loss of one O atom from adsorbed MoO2 to the Mo(110) surface, leaving MoO* and O*, at an oxygen precoverage of 10.7 atoms per nm², 1.12 nm² cell by optB88-vdW//rev-vdW-DF2 (remark: the same calculation in rev-vdW-DF2 missed its lab check on clean surfaces' barriers; the layer rearranges into a higher form than its reference, and a lower one may exist; an adsorbed state may be short-lived; the layer has a lower arrangement that the search missed; the barrier may be too high, as the path starts above the reactants' lowest state; the saddle has no imaginary mode on a rigid slab; the barrier may be too low, as DFT didn't follow the whole path) -> reverse barrier height, E_b,rev, from products at infinite separation on the surface 1.46 eV